Calculated properties

| crystal | symmetry | method | remark | highest optical phonon frequency at Γ [cm-1] |
|---|---|---|---|---|
| BaIn2S2Se2 | Cccm | r2SCAN+rVV10 | without LO-TO splitting | 342 |
| hexagonal plutonium trihydride | P63/mmc | r²SCAN | has imaginary modes; without LO-TO splitting | 1354 |
| BaBr2·2H2O | C2/c | r²SCAN | without LO-TO splitting | 3560 |
| Hg2INaO2 | P6222 | r²SCAN | without LO-TO splitting | 594 |
| AgO24P6Sn4 | P-1 | r²SCAN | without LO-TO splitting | 1215 |
| Zr9Ni2P4 | P4/mbm | r²SCAN | without LO-TO splitting | 351 |
| thallium tetrachloroaurate (TlAuCl4) | C2/c | r2SCAN+rVV10 | without LO-TO splitting | 354 |
| Ca5Ge3O11 | P-1 | r²SCAN | without LO-TO splitting | 822 |
| calcium ruthenium trioxide (CaRuO3) | P6322 | PBEsol+U | without LO-TO splitting | 662 |
| Co2O4Sr | P21/m | r2SCAN+U | without LO-TO splitting | 643 |
| O3Tl4 | P21/m | r2SCAN+rVV10 | without LO-TO splitting | 423 |
| yttrium oxychloride (YOCl) | R-3m | r2SCAN+rVV10 | without LO-TO splitting | 511 |